First-principles data

Crystal  Symmetry  System  Method  Remark  Result
amorphous In-Ga oxide (In:Ga = 2:1)  -  O atom (bonded to 2 In and 1 Ga; to 3 In and 1 Ga without the defect; 3.60 Å from the defect) at interstitial H (charge -1; as a hydroxyl; nearest metals In at 2.5 Å, Ga at 2.6 Å, In at 2.6 Å, In at 2.7 Å and In at 3.3 Å)  LAK on r2SCAN geometries  such values missed their lab check; a learned potential made the glass; metals trap two of the electrons, and in HSE06 such forms are almost never as stable as charge +1  NQCC C_Q for ¹⁷O 4.03 MHz
pristine (010) facet of β-phase Ga2O3  -  Si atom (bonded to 3 C and Cl) of intact adsorbed SiMe3Cl, coverage 0.73 per nm²  PBEsol ΔSCF on r2SCAN+rVV10 geometries  not checked against measurements; the surface is metastable, as it has a lower form; at best metastable, as a reacted form is lower  Si 2p3/2 core-level shift with respect to Si bound to 3 C and Cl in gaseous trimethylchlorosilane 0.70 eV
α-cristobalite SiO2(101) with 4.9 single silanols per nm²  -  reaction O-Ni(iPr-amd)* + H2 → O-NiH* + HiPr-amd (co-reactant's ligand exchange; following O-H* + Ni(iPr-amd)2 → O-Ni(iPr-amd)* + HiPr-amd; the grafted Ni is bonded to one O and one OH of the surface; iPr-amd = N,N'-diisopropylacetamidinato), 1.63 nm² cell  ωB97M-V//r2SCAN+rVV10  not checked against measurements; the reference surface isn't in its lowest form; the reference surface relaxed to a lower form; the surface has already gained unpaired spins  binding energy before reaction (negative if bound) -0.34 eV
interstitial H near the interface of pseudomorphic Ge on Si(001)  -  6.8 Å into the Si from interface 1, bonded to 2 Si at charge +1, bonded to 1 Si at charge -1  TASK  one site in one model; the same calculation in HSE06 missed its lab check  effective electron correlation energy, U_eff, of the defect in charge state 0 -0.17 eV
Co(tmeda)Cl2 adsorbed on Co/Si-terminated CoSi(100) precovered with 3.8 I per nm²  -  1.56 nm² cell, tmeda: tetramethylethylenediamine  rev-vdW-DF2  this method missed its lab check on clean surfaces; the search may have missed a lower arrangement of the layer; it binds differently on the clean surface  E_ads − E_ads(clean surface), positive if weaker 1.16 eV
a 2-atom Ag cluster on Rh(111)  -  lowest form found, unreacted with the surface  PBEsol  the same calculation in r2SCAN+rVV10 missed its lab check  binding energy per atom relative to isolated adatoms (positive = bound) 0.09 eV; adatom detachment energy (one atom, final state an isolated adatom) 0.17 eV; excess energy per atom relative to the bulk metal 0.21 eV; E_b = (E_slab + n E_atom − E_cluster/slab)/n 2.88 eV
wurtzite GaN  P63mc  In on Ga's site next to Mn on Ga's site, charge +2, spin 1, about C1 symmetry, nucleus: Ga with 4 N at 1.92 to 2.05 Å, 3.19 Å from the atom with the most spin  r2SCAN on HSE06 geometries  -  ⁶⁹Ga quadrupole coupling constant 31.1 MHz; Voronoi atomic spin population ρ 0.009 electrons
InAlP2 (P-4m2) with Mg on 3.12% of the Al sites (3.4×10²⁰ cm⁻³)  -  ordered alloy, periodic array of neutral dopants, at the undoped r2SCAN lattice, no spin-orbit coupling  LAK on r2SCAN geometries  not checked against measurements  doped-to-undoped band velocity ratio at the Fermi surface, corrected for supercell band folding 0.97; band-unfolding weight on the Fermi surface 89 %; Mg contribution to the band at the Fermi level 0.4 %; projection of the pristine host band onto the atom the dopant replaces, at the Fermi surface 0.2 %